Computed values

With r2SCAN with HSE06 band edges, we obtain for a N atom occupying an O lattice site in ZnO [P6_3mc] (Wyck. 2b, frac. coords. 1/3 2/3 0.96) (remark: further charges may be stable) a (0/-) level relative to the valence band maximum of 1.65 eV and a (0/-) level's depth below the conduction band minimum of 0.79 eV. As measured, ZnO (wurtzite, P63mc) has a defect level above the valence band of 209 meV (for N, acceptor, bulk ZnO, DAP photoluminescence).